Simulation summary

| Formula | System | Theory | Remark | Result |
|---|---|---|---|---|
| bare Cu(111) slab | bis(cyclopentadienyl)cobalt adsorbed, lateral cell area: 0.88 nm² | r2SCAN+rVV10 | - | change in the cell's dipole moment on adsorption (positive if its positive end points outward) 0.98 e Å; change in work function on adsorption -2.00 eV; zero-point correction to the adsorption energy 0.04 eV; harmonic entropy of adsorption (250 °C, 1 bar) -173 J/(mol K) |
| non-crystalline InGaZnO4 | Ga atom (neighbours O at 1.84, 1.84, 1.86 and 1.88 Å; nearest metal Ga at 2.98 Å; 2.39 Å from the defect) at interstitial H (charge +1; as a hydroxyl; nearest metals Ga at 2.4 Å, Zn at 2.5 Å, Zn at 2.7 Å, Zn at 2.8 Å and Ga at 2.9 Å) | HSE06 on r2SCAN geometries | such values missed their lab check; a learned potential made the glass; includes a lasting rearrangement of the glass | quadrupole coupling C_Q of ⁷¹Ga 14.2 MHz; field-gradient asymmetry η 0.62 |
| interstitial O at the coincidence interface of Si-terminated CoSi2(111) with bcc Ta(110) | 1.22 nm² of interface per solute atom, supercell with 5:8 surface cells, rotation angle 24.7°, in-plane strains in Ta of 0.5% and -1.5% | RPBE | the same calculation in r2SCAN missed its lab check; an idealized interface, with no sites tried inside the Ta; the conductor would break within itself first | Rice-Wang change in the work of separation per solute atom (negative if embrittling) (solute on the CoSi2 fracture surface) 0.90 eV |
| amorphous AlN | one Ar atom, at one cell's bottleneck, centred 1.41 Å from the nearest atom of the undisturbed glass, closest contact Ar to Al 2.11 Å | r2SCAN+rVV10 | a learned potential made the glass; bonds of the glass change; one of the path's saddles is unconfirmed, so the barrier may be too low; a lower path may be missing | length of the hop over the barrier 0.8 Å; largest net move of an atom of the glass in the hop over the barrier 1.5 Å; barrier of that single hop from its shallower side (at coarser settings) 1.77 eV; barrier of that single hop from its deeper side (at coarser settings) 2.35 eV |
| amorphous In-Ga-Zn oxide (In:Ga:Zn = 5:1:3) | O atom (bonded to 2 In and 1 Zn; to 3 In and 1 Zn without the defect; 2.29 Å from the defect) at an O vacancy (charge +2; the missing O was bonded to 2 In and 1 Zn; nearest metals Zn at 2.0 Å, In at 2.4 Å, In at 2.5 Å, In at 3.4 Å and In at 3.5 Å) | LAK on r2SCAN geometries | such values missed their lab check; a learned potential made the glass | quadrupole coupling C_Q of ¹⁷O -3.70 MHz |
| non-crystalline SiO2 carrying 4.1 OH per nm² of surface | C atom (in C3H6O; bonded to 3 H and C; C-C 1.52 Å) of reacted acetone (inserted into a surface Si-O bond), at a coverage of 0.69/nm² | HSE06 ΔSCF on r2SCAN+rVV10 geometries | its lab check passed, but had no case like this; one small patch, and a learned potential made the glass; the surface is metastable, as it has a lower form; other products may be lower | core-level C 1s binding energy (from the vacuum level of the adsorbate-free surface, calibrated to one measured line) 290.80 eV |
| amorphous SiOₓ with x = 1.5 (modelled as Si44O66) | reaction Si-Si + NH3 → Si-NH2 + H-Si of one molecule with one Si-Si bond, at one 2.42 Å bond picked for a low transition state, with the attacked Si bonded to 2 O and 2 Si, and the leaving Si to 2 O and 2 Si at angles of 102°, 111° and 117° to the bond | r2SCAN on r2SCAN+rVV10 geometries | barely checked against measurements; the glass is a bond-switching model; probably about 0.2 eV too low, to judge by coupled cluster on molecules | transition-state energy (relative to the free gas and the empty glass) 1.19 eV; activation barrier (from the molecule's lowest state beside the bond) 1.21 eV |
| the reaction WO(OH)* → WO* + OH* on Si-terminated tetragonal WSi2(112) | - | rev-vdW-DF2 | this method puts whole depositions too far uphill | reaction energy (each species adsorbed separately) -0.26 eV |